C5H5Cl3Ti (#11) (under an applied pressure of 1 GPa) was studied in r²SCAN, where its electron band mass equals 4.27 m₀.